Computed values

a-InGaZnO₄, Zn atom (bonded to 4 O; 3.66 Å from the defect) at an O vacancy (charge 0; the missing O was bonded to 3 In and 1 Ga; nearest metals In at 1.5 Å, In at 2.1 Å, Ga at 2.5 Å, In at 2.8 Å and Ga at 3.5 Å) by r²SCAN (remark: such values missed their lab check; a learned potential made the glass) => ⁶⁷Zn C_Q 17.4 MHz, EFG asymmetry parameter η 0.28